Calculated properties

crystal, space group, system, theory, result
m-zirconium dioxide, -, "+3% biaxial strain in (001), no Poisson relaxation", PET-OMAD-S (machine-learned potential), E_strain 30.11 meV/atom; mean in-plane stress σ∥ (positive = tensile) 12.79 GPa
W2MoGe2Si4, Cm, under uniaxial strain of -4.5% in the [010] direction, MACE-MPA-0 (machine-learned potential), E_strain 33.90 meV/atom; uniaxial stress (tension positive) -16.31 GPa